Calculated properties

| formula | symmetry | system | functional | calculated bandgap [eV] |
|---|---|---|---|---|
| CuNi3Sn2Bi | Cm, monoclinic | - | GGA-PBEsol | 0.0 |
| Al2AsP | R3m, rhombohedral | +1.5% biaxial strain in the (11-20) plane | GGA-PBE | 1.3 |